DFT results

We ran MACE-MPA-0+D3(BJ) (machine-learned potential) on CdZn5S4Se2 in P3m1 and found that its VRH shear modulus G is 25.34 GPa, its VRH Young's modulus is 67.75 GPa, its elastic stiffness c11 is 104.0 GPa, its elastic stiffness c12 is 56.53 GPa, its elastic stiffness c13 is 43.10 GPa and its elastic stiffness c33 is 130.3 GPa.